{"compound": "TaRuSi", "space_group": "Ima2, #46", "system": "r2SCAN cell and atomic positions, with b > a > c", "method": "r²SCAN", "product ρλ of resistivity and mean free path (constant mean free path, along a) [×10⁻¹⁶ Ω m²]": 12.7, "product ρλ of resistivity and mean free path (constant mean free path, along b) [×10⁻¹⁶ Ω m²]": 47.1, "product ρλ of resistivity and mean free path (constant mean free path, along c) [×10⁻¹⁶ Ω m²]": 60.4, "product ρλ of resistivity and mean free path (constant mean free path, from the conductivity's mean over directions) [×10⁻¹⁶ Ω m²]": 25.8}
{"compound": "BaPdSi", "space_group": "P2_13, #198", "system": "cell and coordinates from the r²SCAN meta-GGA", "method": "r2SCAN+SOC", "product ρλ of resistivity and mean free path (constant mean free path) [×10⁻¹⁶ Ω m²]": 46.5}
{"compound": "TaPtTe5", "space_group": "Cmcm, #63", "system": "r2SCAN-relaxed structure, a < b < c", "method": "r2SCAN+SOC", "remark": "without dispersion, so weakly bound layers or chains may lie too far apart", "product ρλ of resistivity and mean free path (constant mean free path, along a) [×10⁻¹⁶ Ω m²]": 24.8, "product ρλ of resistivity and mean free path (constant mean free path, along b) [×10⁻¹⁶ Ω m²]": 472, "product ρλ of resistivity and mean free path (constant mean free path, along c) [×10⁻¹⁶ Ω m²]": 41.8, "product ρλ of resistivity and mean free path (constant mean free path, from the conductivity's mean over directions) [×10⁻¹⁶ Ω m²]": 45.2}
{"compound": "Sr3Tl5", "space_group": "Cmcm, #63", "system": "r2SCAN cell and atomic positions, with c > a > b", "method": "LAK", "product ρλ of resistivity and mean free path (constant mean free path, along a) [×10⁻¹⁶ Ω m²]": 34.9, "product ρλ of resistivity and mean free path (constant mean free path, along b) [×10⁻¹⁶ Ω m²]": 33.7, "product ρλ of resistivity and mean free path (constant mean free path, along c) [×10⁻¹⁶ Ω m²]": 25.1, "product ρλ of resistivity and mean free path (constant mean free path, from the conductivity's mean over directions) [×10⁻¹⁶ Ω m²]": 30.5}
{"compound": "Zr5Sn3C", "space_group": "P63/mcm", "system": "r2SCAN structure", "method": "GGA-PBEsol", "product ρλ of resistivity and mean free path (constant mean free path, along a) [×10⁻¹⁶ Ω m²]": 32.1, "product ρλ of resistivity and mean free path (constant mean free path, along c) [×10⁻¹⁶ Ω m²]": 11.8, "product ρλ of resistivity and mean free path (constant mean free path, from the conductivity's mean over directions) [×10⁻¹⁶ Ω m²]": 20.4}
{"compound": "LuNi2Si2", "space_group": "I4/mmm, #139", "method": "RPBE", "remark": "not checked against measurements", "product ρλ of resistivity and mean free path (constant mean free path, along a) [×10⁻¹⁶ Ω m²]": 12.0, "product ρλ of resistivity and mean free path (constant mean free path, along c) [×10⁻¹⁶ Ω m²]": 7.49, "product ρλ of resistivity and mean free path (constant mean free path, averaged over directions) [×10⁻¹⁶ Ω m²]": 9.99}
{"compound": "Zr5AlSn3", "space_group": "P6_3/mcm, #193", "system": "cell and coordinates from the r²SCAN meta-GGA", "method": "LAK", "product ρλ of resistivity and mean free path (constant mean free path, along a) [×10⁻¹⁶ Ω m²]": 36.1, "product ρλ of resistivity and mean free path (constant mean free path, along c) [×10⁻¹⁶ Ω m²]": 12.1, "product ρλ of resistivity and mean free path (constant mean free path, from the conductivity's mean over directions) [×10⁻¹⁶ Ω m²]": 21.7}
{"compound": "beta-MoB", "space_group": "Cmcm", "method": "RPBE", "remark": "not checked against measurements", "product ρλ of resistivity and mean free path (constant mean free path, along a) [×10⁻¹⁶ Ω m²]": 8.97, "product ρλ of resistivity and mean free path (constant mean free path, along b) [×10⁻¹⁶ Ω m²]": 7.90, "product ρλ of resistivity and mean free path (constant mean free path, along c) [×10⁻¹⁶ Ω m²]": 5.77, "product ρλ of resistivity and mean free path (constant mean free path, averaged over directions) [×10⁻¹⁶ Ω m²]": 7.29}
{"compound": "SnP3", "space_group": "R-3m, #166", "system": "cell and coordinates from the r²SCAN meta-GGA", "method": "r2SCAN+SOC", "product ρλ of resistivity and mean free path (constant mean free path, along a) [×10⁻¹⁶ Ω m²]": 33.9, "product ρλ of resistivity and mean free path (constant mean free path, along c) [×10⁻¹⁶ Ω m²]": 19.7, "product ρλ of resistivity and mean free path (constant mean free path, from the conductivity's mean over directions) [×10⁻¹⁶ Ω m²]": 27.3}
{"compound": "Y5Si3H", "space_group": "P6_3/mcm, #193", "system": "cell and coordinates from the r²SCAN meta-GGA", "method": "GGA-PBEsol", "remark": "a lower, magnetic state may exist", "product ρλ of resistivity and mean free path (constant mean free path, along a) [×10⁻¹⁶ Ω m²]": 38.3, "product ρλ of resistivity and mean free path (constant mean free path, along c) [×10⁻¹⁶ Ω m²]": 20.4, "product ρλ of resistivity and mean free path (constant mean free path, from the conductivity's mean over directions) [×10⁻¹⁶ Ω m²]": 29.7}
{"compound": "cubic Ti2C", "system": "cell and coordinates from the r²SCAN meta-GGA", "method": "HSE", "product ρλ of resistivity and mean free path (constant mean free path) [×10⁻¹⁶ Ω m²]": 27.7}
{"compound": "Y6Pt13Ga4", "space_group": "Im-3m", "system": "r2SCAN structure", "method": "r2SCAN+SOC", "product ρλ of resistivity and mean free path (constant mean free path) [×10⁻¹⁶ Ω m²]": 35.3}